La<sub>3</sub>CoGaS<sub>7</sub> in P6<sub>3</sub>, No. 173, T = 300 K | r²SCAN | median free path (heat carriers) 45 nm | median speed (heat carriers) 2.3 km/s | median lifetime (heat carriers) 13 ps
Sr<sub>2</sub>Cu<sub>2</sub>ZrS<sub>5</sub> in C2/m, No. 12 | r²SCAN | mean on site force constant (Sr) 70 N/m | mean on site force constant (Cu) 72 N/m | mean on site force constant (Zr) 129 N/m | mean on site force constant (S) 116 N/m